Calculated properties

crystal; system; theory; remark; result
amorphous Al2O3 on β-Ga2O3(-201); mean line of the regular Ga atoms inside the β-Ga2O3 in a stack; HSE06 ΔSCF; "one small model of the interface; the glass has partly ordered"; difference of the Ga 2p binding energy from that of gaseous GaCl3 (the solid's counted from the valence band maximum of β-Ga2O3, and the gas's from the vacuum level) -11.45 eV
HfO2 on In3GaZn2O8 (both amorphous); mean line of the regular Ga atoms inside the amorphous In3GaZn2O8 in a stack; HSE06 ΔSCF; one small model of the interface; Ga 2p ΔBE, solid (vs. amorphous In3GaZn2O8 VBM) minus GaCl3 gas (vs. vacuum level) -11.26 eV
SiO2 on polar GaN surfaces; mean line of the regular Ga atoms inside the GaN in a stack; r²SCAN ΔSCF on HSE06 geometries; one small model of the interface; Ga 2p binding energy measured from the GaN valence-band maximum minus that of gaseous GaCl3 measured from the vacuum level -10.52 eV
HfO2 on InGa3Zn2O8 (both amorphous); mean line of the regular Ga atoms inside the amorphous InGa3Zn2O8 in a stack; HSE06 ΔSCF; one small model of the interface; Ga 2p ΔBE, solid (vs. amorphous InGa3Zn2O8 VBM) minus GaCl3 gas (vs. vacuum level) -11.01 eV